Calculated properties

wurtzite GaN (P63mc), Mg on Ga's site next to a vacancy of Ga, charge -1, spin 3/2, about C1 symmetry, nucleus: Ga with 4 N at 1.93 to 1.95 Å, 3.85 Å from the atom with the most spin
functional: r2SCAN on HSE06 geometries
remark: the isotropic part lacks core polarization; in a test radical the isotropic part was over 25% off the all-electron value
A_iso(⁶⁹Ga): -33.3 MHz
axial hyperfine coupling constant b of ⁶⁹Ga (with A∥ = a + 2b): -0.36 MHz

beta-gallium oxide, Cr replacing Ga, charge +1, spin 1, on the Ga site with 6 O at a mean 2.00 Å, about Cs symmetry, nucleus: Ga with 6 O at 1.93 to 2.12 Å, 3.14 Å from the atom with the most spin, mean of 2 alike
functional: DFT-HSE06
remark: the isotropic part lacks core polarization
A_iso(⁶⁹Ga): 13.1 MHz
axial hyperfine coupling constant b of ⁶⁹Ga (with A∥ = a + 2b): 0.93 MHz

gallium phosphide (GaP), P vacancy, charge +2, spin 1/2, about C3v symmetry, nucleus: Ga with 4 P at 2.35 to 2.39 Å, 3.66 Å from the atom with the most spin, mean of 3 alike
functional: DD-PBE0 on HSE06 geometries
remark: this charge is never the stable one; the isotropic part lacks core polarization
A_iso(⁶⁹Ga): 12.9 MHz
axial hyperfine coupling constant b of ⁶⁹Ga (with A∥ = a + 2b): 1.47 MHz

IGZO (InGaZnO4) (P2/m, no. 10), F–Al complex (F_i–Al_Ga), Ga and Zn ordered in rows, charge 0, spin 1/2, about C1 symmetry, nucleus: Ga with 4 O at 1.83 to 1.87 Å, 1.83 Å from the atom with the most spin
functional: PBEsol on HSE06 geometries
remark: the isotropic part lacks core polarization
A_iso(⁶⁹Ga): -68.4 MHz
axial hyperfine coupling constant b of ⁶⁹Ga (with A∥ = a + 2b): -0.94 MHz

zinc-blende GaAs (F-43m), N on As's site next to a vacancy of As, charge 0, spin 1/2, about C1 symmetry, nucleus: Ga with 3 As at 2.49 to 2.60 Å and 1 Ga at 2.90 Å, 4.12 Å from the atom with the most spin
functional: DFT-HSE06
remark: this charge is never the stable one; the isotropic part lacks core polarization
A_iso(⁶⁹Ga): 304 MHz
axial hyperfine coupling constant b of ⁶⁹Ga (with A∥ = a + 2b): 7.34 MHz